DFT results

Compound & Space group & Functional & Result \\
\hline
KAs$_{4}$O$_{6}$Br & P6/mmm & r2SCAN+rVV10 & As quadrupolar coupling magnitude 189 MHz; highest-frequency As NQR line 94.6 MHz; V$_{zz}$(O) 9.96 ×10²¹ V/m²; (V$_{xx}$ − V$_{yy}$)/V$_{zz}$ at the O site 0.87; O quadrupolar coupling magnitude 6.17 MHz; highest-frequency O NQR line 1.67 MHz \\
In$_{2}$YLiCl$_{6}$ & P2$_{1}$/c & r2SCAN+rVV10 & V$_{zz}$(Li) 0.012 ×10²¹ V/m²; (V$_{xx}$ − V$_{yy}$)/V$_{zz}$ at the Li site 0.47; Li quadrupolar coupling magnitude 0.012 MHz; highest-frequency Li NQR line 0.006 MHz; V$_{zz}$(Y) 0.64 ×10²¹ V/m²; (V$_{xx}$ − V$_{yy}$)/V$_{zz}$ at the Y site 0.17 \\
Zr5NiSb9 & P4/n & DFT (r2SCAN) & elastic constant C$_{11}$ 197 GPa; elastic constant C$_{12}$ 36.8 GPa; elastic constant C$_{13}$ 55.7 GPa; elastic constant C$_{33}$ 183 GPa; elastic constant C$_{44}$ 41.5 GPa; elastic constant C$_{66}$ 64.3 GPa \\
YPbTlF$_{6}$ & P4$_{2}$nm & DFT (r2SCAN) & calculated minimum direct energy gap 4.99 eV; calculated band gap in the presence of spin-orbit coupling 4.36 eV \\
Sn$_{3}$CuY & Pbcm & DFT (r2SCAN) & N(E$_{F}$) 0.45 per eV per atom \\
PtInF6 & C2/m & hybrid DFT (HSE06) & size of the largest magnetic moment inside any platinum atomic sphere 0.57 μB \\
Rh$_{9}$WTa$_{2}$ & P4/mmm & DFT (r2SCAN) & absorption cross section per particle volume (C$_{abs}$/V) for a small sphere immersed in water, 400 to 700 nm 6.2 μm²/μm³; absorption cross section per particle volume (C$_{abs}$/V) for a small sphere immersed in water, 700 to 1350 nm 2.8 μm²/μm³ \\
GaTi$_{10}$Sb$_{5}$ & I422 & DFT (r2SCAN) & per-atom electron population of the occupied Sb(5s) states 1.5; centre of gravity of the occupied Sb 5s states with respect to the Fermi energy -10.59 eV; per-atom electron population of the occupied Sb(5p) states 3.7; centre of gravity of the occupied Sb 5p states with respect to the Fermi energy -3.96 eV \\
ZnAu$_{4}$Y$_{2}$ & C2/m & DFT (r2SCAN) & bulk modulus B 103 GPa \\
NbHfBa$_{2}$N$_{4}$ & P4mm & DFT (r2SCAN) & Ba 5d PDOS at E$_{F}$ (states/eV/Ba atom) 1.09; Hf 5d PDOS at E$_{F}$ (states/eV/Hf atom) 0.29; Nb 4d PDOS at E$_{F}$ (states/eV/Nb atom) 0.90; N 2p PDOS at E$_{F}$ (states/eV/N atom) 0.082 \\
AuIrNb$_{6}$ & Pm$\bar{3}$ & DFT (r2SCAN) & absorption cross section per particle volume (C$_{abs}$/V) for a small sphere immersed in water, 400 to 700 nm 9.7 μm²/μm³; absorption cross section per particle volume (C$_{abs}$/V) for a small sphere immersed in water, 700 to 1350 nm 2.8 μm²/μm³ \\
CaAl2SiO6 & P2/c & DFT (r2SCAN) & V$_{zz}$(Si) -1.58 ×10²¹ V/m²; (V$_{xx}$ − V$_{yy}$)/V$_{zz}$ at the Si site 0.53 \\